{"formula": "4H-SiC", "sg": "P63mc", "case": "Ga on Si's site next to vanadium (V, which isn't a vacancy) on Si's site, 4H polytype, charge -1, spin 1/2, on the hexagonal site of Si and the quasi-cubic site of Si, about Cs symmetry, nucleus: V with 4 C at 1.92 to 1.98 Å, part of the defect and with the most spin", "xc": "r2SCAN on HSE06 geometries", "remark": "transition-metal guests' couplings missed their lab check; the orbital term is left out, and may be large", "isotropic part of the ⁵¹V A tensor [MHz]": -14.8, "b(⁵¹V) (A∥ = a + 2b) [MHz]": -81.3}